Simulation summary

formula; case; theory; remark; initial-state In 1s core-level binding energy shift relative to the In average in the defect-free film [eV]; change in the atom's initial-state In 1s binding energy on introducing the defect [eV]
amorphous indium gallium oxide with an atomic In:Ga ratio of 2:1; "In atom (neighbours O at 2.06, 2.13, 2.14, 2.20 and 2.24 Å; nearest metal Ga at 3.05 Å; 2.21 Å from the defect) at an O vacancy (charge +2; the missing O was bonded to 1 In and 2 Ga; nearest metals Ga at 2.1 Å, In at 2.2 Å, Ga at 2.6 Å, Ga at 2.8 Å and In at 3.6 Å)"; r2SCAN; "not checked against measurements; a learned potential made the glass; includes a lasting rearrangement of the glass; without the cell's charged background, about 0.2 eV higher per unit of positive charge; with the core hole its sign may differ"; 0.67; 0.61
amorphous In-Zn oxide (In:Zn = 5:1); "In atom (bonded to 6 O; 3.18 Å from the defect) at an O vacancy (charge +2; the missing O was bonded to 3 In; nearest metals In at 2.3 Å, In at 2.5 Å, In at 2.8 Å, In at 3.2 Å and In at 3.2 Å)"; r2SCAN; "not checked against measurements; a learned potential made the glass; without the cell's charged background, about 0.2 eV higher per unit of positive charge; with the core hole its sign may differ"; -0.29; 0.01
amorphous phase of In-Ga-Zn-O with 3:2:1 cation stoichiometry; "In atom (bonded to 6 O; 3.73 Å from the defect) at an O vacancy holding two H (charge 0; as two H on metals; the missing O was bonded to 3 In and 1 Ga; nearest metals In at 2.1 Å, Ga at 2.2 Å, In at 2.4 Å, In at 2.4 Å and Ga at 3.7 Å)"; r2SCAN; "not checked against measurements; a learned potential made the glass; with the core hole its sign may differ"; -0.26; -0.09
amorphous indium zinc oxide with an atomic In:Zn ratio of 2:1; "In atom (bonded to 6 O; to 5 O without the defect; 2.61 Å from the defect) at an O vacancy holding two H (charge 0; as two H on metals; the missing O was bonded to 4 In; nearest metals In at 1.7 Å, In at 2.4 Å, In at 2.4 Å, In at 2.8 Å and Zn at 3.7 Å)"; r2SCAN; "not checked against measurements; a learned potential made the glass; includes a lasting rearrangement of the glass; with the core hole its sign may differ"; 0.38; 0.41
amorphous indium zinc oxide with an atomic In:Zn ratio of 1:2; "In atom (neighbours O at 2.08, 2.10, 2.11 and 2.16 Å; H at 1.83 Å; nearest metal Zn at 2.85 Å; 1.83 Å from the defect) at interstitial H (charge -1; as H on metal; nearest metals In at 1.8 Å, Zn at 1.9 Å, Zn at 2.1 Å, In at 2.9 Å and In at 2.9 Å)"; r2SCAN; "not checked against measurements; a learned potential made the glass; usually not the lowest form at this charge; without the cell's charged background, about 0.2 eV higher per unit of positive charge; with the core hole its sign may differ"; -0.17; -0.33
non-crystalline In2O3; "In atom (bonded to 5 O; 2.68 Å from the defect) at interstitial H (charge +1; as a hydroxyl; nearest metals In at 2.6 Å, In at 2.7 Å, In at 2.8 Å, In at 2.9 Å and In at 2.9 Å)"; r2SCAN; "not checked against measurements; a learned potential made the glass; without the cell's charged background, about 0.2 eV higher per unit of positive charge; with the core hole its sign may differ"; -0.15; 0.29
amorphous indium gallium oxide with an atomic In:Ga ratio of 1:1; "In atom (bonded to 6 O; 3.55 Å from the defect) at interstitial H (charge +1; as a hydroxyl; nearest metals In at 2.7 Å, In at 2.7 Å, In at 2.8 Å, Ga at 3.0 Å and Ga at 3.4 Å)"; r2SCAN; "not checked against measurements; a learned potential made the glass; without the cell's charged background, about 0.2 eV higher per unit of positive charge; with the core hole its sign may differ"; 0.34; 0.14
amorphous phase of In-Ga-Zn-O with 2:1:3 cation stoichiometry; "In atom (with a share of the trapped electrons; neighbours O at 2.14, 2.16, 2.22 and 2.56 Å; nearest metal Zn at 2.81 Å; 1.44 Å from the defect) at an O vacancy (charge 0; the missing O was bonded to 1 In and 3 Zn; nearest metals In at 1.4 Å, Zn at 1.9 Å, Zn at 2.0 Å, Zn at 2.2 Å and Zn at 3.2 Å)"; r2SCAN; "not checked against measurements; a learned potential made the glass; with the core hole its sign may differ"; 0.42; 0.34
amorphous phase of In-Ga-Zn-O with 1:2:1 cation stoichiometry; "In atom (bonded to 6 O; 2.67 Å from the defect) at interstitial H (charge +1; as a hydroxyl; nearest metals Zn at 2.4 Å, Ga at 2.5 Å, In at 2.7 Å, Zn at 2.8 Å and Zn at 2.9 Å)"; r2SCAN; "not checked against measurements; a learned potential made the glass; without the cell's charged background, about 0.2 eV higher per unit of positive charge; with the core hole its sign may differ"; 0.07; 0.15
amorphous phase of In-Ga-Zn-O with 4:1:1 cation stoichiometry; "In atom (bonded to 6 O; 3.02 Å from the defect) at interstitial H (charge +1; as a hydroxyl; nearest metals Ga at 2.6 Å, In at 2.6 Å, In at 2.8 Å, In at 3.0 Å and In at 3.3 Å)"; r2SCAN; "not checked against measurements; a learned potential made the glass; the structure isn't a minimum in HSE06; includes a lasting rearrangement of the glass; without the cell's charged background, about 0.2 eV higher per unit of positive charge; with the core hole its sign may differ"; 0.59; 0.28
amorphous InGaZnO4 of low density (5.53 g/cm³); "In atom (bonded to 6 O; 2.71 Å from the defect) at interstitial H (charge +1; as a hydroxyl; nearest metals In at 2.7 Å, In at 2.8 Å, In at 3.0 Å, Ga at 3.2 Å and Ga at 3.3 Å)"; r2SCAN; "not checked against measurements; a learned potential made the glass; includes a lasting rearrangement of the glass; without the cell's charged background, about 0.2 eV higher per unit of positive charge; with the core hole its sign may differ"; -0.09; -0.04